Calculations on ScV2Ru3 (P4/mmm) with r2SCAN with spin–orbit coupling yield a magnetocrystalline anisotropy coefficient of 0.031 MJ/m³ and a magnetocrystalline anisotropy energy of 0.0082 meV per magnetic atom.
With r2SCAN with spin–orbit coupling, we obtain for VCoNi14 (Amm2) a magnetocrystalline anisotropy coefficient of 0.14 MJ/m³, a magnetocrystalline anisotropy energy of 0.011 meV per magnetic atom, a magnetic anisotropy field HK of 0.56 T, a magnetic hardness parameter κ of 0.66 and an upper limit of the energy product of 81 kJ/m³.
Calculations on intermetallic FeNi3 (Pmmm, #47) with r2SCAN with spin–orbit coupling yield a magnetocrystalline anisotropy coefficient of 0.44 MJ/m³, a magnetocrystalline anisotropy energy of 0.030 meV per magnetic atom, a magnetic anisotropy field HK of 0.83 T, a magnetic hardness parameter κ of 0.55 and an upper limit of the energy product of 364 kJ/m³. Experimentally, FeNi3 (Pm-3m) has a magnetic anisotropy constant of -0.0025 MJ/m³ (K1, atomically ordered).
With r2SCAN with spin–orbit coupling, we obtain for lanthanum iron zinc nitride (La2FeZnN) (P4/mmm, #123) a magnetocrystalline anisotropy coefficient of 0.037 MJ/m³ and a magnetocrystalline anisotropy energy of 0.024 meV per magnetic atom.